Relaxed structures from a DFT study of CH3CHI adsorbed on Rh(111) precovered with 5.0 I per nm²

They can include metastable forms and reference structures, such as a clean host or a free molecule. Learned potentials proposed many of the starting structures, and made any amorphous part.

A slab (C2H4I6Rh64), relaxed in rev-vdW-DF2 with the first 32 atoms held:
76
Lattice="10.7803 0 0 -5.3901 9.336 0 0 0 25" pbc="T T F"
Rh 0 1.556 6
Rh 2.695 1.556 6
Rh 5.39 1.556 6
Rh 8.085 1.556 6
Rh -1.347 3.89 6
Rh 1.347 3.89 6
Rh 4.043 3.89 6
Rh 6.738 3.89 6
Rh -2.695 6.224 6
Rh 0 6.224 6
Rh 2.695 6.224 6
Rh 5.39 6.224 6
Rh -4.043 8.558 6
Rh -1.348 8.558 6
Rh 1.348 8.558 6
Rh 4.043 8.558 6
Rh 1.347 0.778 8.2
Rh 4.043 0.778 8.2
Rh 6.738 0.778 8.2
Rh 9.433 0.778 8.2
Rh 0 3.112 8.2
Rh 2.695 3.112 8.2
Rh 5.39 3.112 8.2
Rh 8.085 3.112 8.2
Rh -1.347 5.446 8.2
Rh 1.347 5.446 8.2
Rh 4.043 5.446 8.2
Rh 6.738 5.446 8.2
Rh -2.695 7.78 8.2
Rh 0 7.78 8.2
Rh 2.695 7.78 8.2
Rh 5.39 7.78 8.2
Rh 2.694 0.001 10.371
Rh 10.774 0 10.368
Rh -1.35 2.344 10.367
Rh 1.341 2.332 10.37
Rh 4.042 2.335 10.354
Rh 6.742 2.316 10.381
Rh -2.701 4.681 10.36
Rh -0.002 4.675 10.383
Rh 2.689 4.679 10.364
Rh 5.386 4.665 10.361
Rh -4.039 7.003 10.372
Rh -1.342 6.998 10.394
Rh 1.342 6.995 10.4
Rh 4.037 7.015 10.374
Rh -0.013 9.319 10.402
Rh 2.68 9.329 10.383
Rh 0.027 1.601 12.535
Rh 8.064 1.554 12.542
Rh 1.333 3.9 12.504
Rh 4.029 3.892 12.521
Rh 6.717 3.873 12.514
Rh 5.399 6.226 12.523
Rh -4.066 8.576 12.52
Rh 4.043 8.551 12.549
Rh 5.397 1.545 12.562
Rh 2.672 1.582 12.553
Rh -1.348 3.91 12.557
Rh -2.705 6.203 12.556
Rh 2.7 6.218 12.571
Rh 1.314 8.543 12.612
Rh -1.364 8.56 12.57
Rh 0.03 6.196 12.738
I 9.538 0.939 14.735
I 4.089 2.414 14.733
I 7.897 4.395 14.787
C 0.065 6.216 14.753
I 4.221 6.338 14.848
I -2.916 8.346 14.847
H -0.933 6.46 15.141
I 0.996 8.281 15.211
H 1.776 4.953 15.273
H 0.174 4.209 15.432
C 0.739 5.147 15.577
H 0.723 5.385 16.655

A slab (C2H4I6Rh64), relaxed in rev-vdW-DF2 with the first 32 atoms held:
76
Lattice="10.7803 0 0 -5.3901 9.336 0 0 0 25" pbc="T T F"
Rh 0 1.556 6
Rh 2.695 1.556 6
Rh 5.39 1.556 6
Rh 8.085 1.556 6
Rh -1.347 3.89 6
Rh 1.347 3.89 6
Rh 4.043 3.89 6
Rh 6.738 3.89 6
Rh -2.695 6.224 6
Rh 0 6.224 6
Rh 2.695 6.224 6
Rh 5.39 6.224 6
Rh -4.043 8.558 6
Rh -1.348 8.558 6
Rh 1.348 8.558 6
Rh 4.043 8.558 6
Rh 1.347 0.778 8.2
Rh 4.043 0.778 8.2
Rh 6.738 0.778 8.2
Rh 9.433 0.778 8.2
Rh 0 3.112 8.2
Rh 2.695 3.112 8.2
Rh 5.39 3.112 8.2
Rh 8.085 3.112 8.2
Rh -1.347 5.446 8.2
Rh 1.347 5.446 8.2
Rh 4.043 5.446 8.2
Rh 6.738 5.446 8.2
Rh -2.695 7.78 8.2
Rh 0 7.78 8.2
Rh 2.695 7.78 8.2
Rh 5.39 7.78 8.2
Rh 2.694 0.001 10.371
Rh 10.774 0 10.368
Rh -1.349 2.344 10.367
Rh 1.341 2.332 10.37
Rh 4.042 2.335 10.354
Rh 6.742 2.316 10.381
Rh -2.701 4.681 10.361
Rh -0.002 4.675 10.383
Rh 2.689 4.679 10.364
Rh 5.386 4.665 10.361
Rh -4.039 7.003 10.372
Rh -1.342 6.997 10.394
Rh 1.342 6.995 10.4
Rh 4.037 7.015 10.374
Rh -0.013 9.319 10.402
Rh 2.68 9.329 10.383
Rh 0.027 1.6 12.535
Rh 8.064 1.554 12.543
Rh 1.333 3.899 12.504
Rh 4.03 3.891 12.522
Rh 6.717 3.873 12.515
Rh 5.399 6.226 12.523
Rh -4.066 8.576 12.52
Rh 4.044 8.551 12.548
Rh 5.398 1.544 12.561
Rh 2.672 1.582 12.553
Rh -1.348 3.91 12.557
Rh -2.705 6.203 12.556
Rh 2.7 6.218 12.572
Rh 1.315 8.542 12.612
Rh -1.364 8.56 12.569
Rh 0.031 6.196 12.739
I 9.54 0.932 14.734
I 4.087 2.408 14.733
I 7.898 4.385 14.79
C 0.065 6.213 14.754
I 4.222 6.331 14.849
I -2.915 8.337 14.845
H -0.933 6.457 15.142
I 0.998 8.277 15.211
H 1.777 4.952 15.277
H 0.177 4.206 15.436
C 0.741 5.146 15.579
H 0.723 5.385 16.658

A slab (C2H4I6Rh64), relaxed in rev-vdW-DF2 with the first 32 atoms held:
76
Lattice="10.7803 0 0 -5.3901 9.336 0 0 0 25" pbc="T T F"
Rh 0 1.556 6
Rh 2.695 1.556 6
Rh 5.39 1.556 6
Rh 8.085 1.556 6
Rh -1.347 3.89 6
Rh 1.347 3.89 6
Rh 4.043 3.89 6
Rh 6.738 3.89 6
Rh -2.695 6.224 6
Rh 0 6.224 6
Rh 2.695 6.224 6
Rh 5.39 6.224 6
Rh -4.043 8.558 6
Rh -1.348 8.558 6
Rh 1.348 8.558 6
Rh 4.043 8.558 6
Rh 1.347 0.778 8.2
Rh 4.043 0.778 8.2
Rh 6.738 0.778 8.2
Rh 9.433 0.778 8.2
Rh 0 3.112 8.2
Rh 2.695 3.112 8.2
Rh 5.39 3.112 8.2
Rh 8.085 3.112 8.2
Rh -1.347 5.446 8.2
Rh 1.347 5.446 8.2
Rh 4.043 5.446 8.2
Rh 6.738 5.446 8.2
Rh -2.695 7.78 8.2
Rh 0 7.78 8.2
Rh 2.695 7.78 8.2
Rh 5.39 7.78 8.2
Rh 5.377 0.001 10.359
Rh 8.087 0.005 10.361
Rh -1.341 2.333 10.357
Rh 1.36 2.324 10.385
Rh 4.036 2.343 10.363
Rh 6.739 2.344 10.357
Rh -2.697 4.686 10.387
Rh -0.014 4.664 10.379
Rh 2.691 4.68 10.375
Rh 5.403 4.672 10.379
Rh -1.352 7.015 10.408
Rh 1.342 6.997 10.363
Rh 4.044 6.997 10.373
Rh 6.729 7.012 10.406
Rh -2.713 9.325 10.392
Rh 5.391 9.322 10.394
Rh 0.022 1.534 12.52
Rh 8.097 1.533 12.506
Rh 5.419 1.581 12.486
Rh -1.331 3.879 12.546
Rh 4.031 3.885 12.536
Rh 2.678 6.23 12.533
Rh 1.304 8.575 12.496
Rh 2.674 1.575 12.559
Rh 1.343 3.857 12.559
Rh 6.725 3.9 12.552
Rh -0.016 6.208 12.574
Rh 5.389 6.23 12.562
Rh -2.7 6.257 12.609
Rh -1.342 8.554 12.56
Rh 4.044 8.584 12.559
Rh -4.092 8.558 12.769
I 8.132 2.901 14.746
I 2.51 8.197 14.742
I 4.317 1.041 14.76
I 4.719 4.965 14.841
C -3.997 8.572 14.792
I 0.685 4.893 14.876
H 2.116 0.017 15.048
I -2.631 6.766 15.185
H 10.474 0.123 15.703
H 5.058 7.678 15.805
C 5.707 8.559 15.844
H -4.626 8.617 16.852

A slab (C2H4I6Rh64), relaxed in rev-vdW-DF2 with the first 32 atoms held:
76
Lattice="10.7803 0 0 -5.3901 9.336 0 0 0 25" pbc="T T F"
Rh 0 1.556 6
Rh 2.695 1.556 6
Rh 5.39 1.556 6
Rh 8.085 1.556 6
Rh -1.347 3.89 6
Rh 1.347 3.89 6
Rh 4.043 3.89 6
Rh 6.738 3.89 6
Rh -2.695 6.224 6
Rh 0 6.224 6
Rh 2.695 6.224 6
Rh 5.39 6.224 6
Rh -4.043 8.558 6
Rh -1.348 8.558 6
Rh 1.348 8.558 6
Rh 4.043 8.558 6
Rh 1.347 0.778 8.2
Rh 4.043 0.778 8.2
Rh 6.738 0.778 8.2
Rh 9.433 0.778 8.2
Rh 0 3.112 8.2
Rh 2.695 3.112 8.2
Rh 5.39 3.112 8.2
Rh 8.085 3.112 8.2
Rh -1.347 5.446 8.2
Rh 1.347 5.446 8.2
Rh 4.043 5.446 8.2
Rh 6.738 5.446 8.2
Rh -2.695 7.78 8.2
Rh 0 7.78 8.2
Rh 2.695 7.78 8.2
Rh 5.39 7.78 8.2
Rh 2.693 0.006 10.36
Rh 5.386 0 10.364
Rh 8.087 0.007 10.375
Rh 1.336 2.332 10.386
Rh 4.028 2.337 10.367
Rh 6.739 2.327 10.358
Rh 9.426 2.336 10.374
Rh -0.003 4.67 10.391
Rh 2.692 4.674 10.372
Rh 5.373 4.665 10.38
Rh 8.072 4.666 10.379
Rh -4.039 6.997 10.391
Rh -1.343 6.997 10.367
Rh 1.347 7.007 10.352
Rh 4.038 7.009 10.388
Rh 5.392 9.331 10.373
Rh 5.364 1.544 12.513
Rh -0.002 1.577 12.549
Rh 6.713 3.891 12.54
Rh 5.381 6.217 12.549
Rh -1.338 8.548 12.52
Rh 1.34 8.582 12.516
Rh 2.68 1.54 12.556
Rh 8.062 1.575 12.571
Rh -1.357 3.897 12.56
Rh 1.313 3.896 12.558
Rh 4.025 3.921 12.558
Rh -2.707 6.202 12.575
Rh 0.007 6.224 12.559
Rh 2.704 6.248 12.561
Rh -4.042 8.534 12.56
Rh 4.065 8.541 12.551
H 5.567 5.829 14.568
I 9.834 0.577 14.829
I 6.361 2.39 14.774
I 1.344 7.226 14.758
I -2.543 9.159 14.768
I 2.629 3.681 14.852
I -2.01 5.386 15.049
H 6.062 7.187 15.579
C 5.862 6.107 15.671
C 6.992 5.331 16.123
H 4.96 5.931 16.276
H 6.93 4.5 16.824
